CuMn2CrO6 [C2/m], (001) surface, on: cation; r2SCAN+U; CO adsorption energy at a metal or metalloid cation site -1.93 eV; H2O adsorption energy at a metal or metalloid cation site -1.32 eV; adsorption energy difference (CO minus H2O) at a metal or metalloid cation site -0.61 eV
(02-1) Ba8O23Pd8 surface [#2], on: cation; DFT (r2SCAN); CO adsorption energy at a metal or metalloid cation site -0.27 eV; H2O adsorption energy at a metal or metalloid cation site -1.00 eV; adsorption energy difference (CO minus H2O) at a metal or metalloid cation site 0.73 eV
(010) O16RuW4Zn3 surface [#13], on: cation; r2SCAN+U; CO adsorption energy at a metal or metalloid cation site -2.73 eV; H2O adsorption energy at a metal or metalloid cation site -1.39 eV; adsorption energy difference (CO minus H2O) at a metal or metalloid cation site -1.33 eV
FeVSi2O6 [P21/c], (010) surface, on: cation; r2SCAN+U; CO adsorption energy at a metal or metalloid cation site -1.13 eV; H2O adsorption energy at a metal or metalloid cation site -1.30 eV; adsorption energy difference (CO minus H2O) at a metal or metalloid cation site 0.17 eV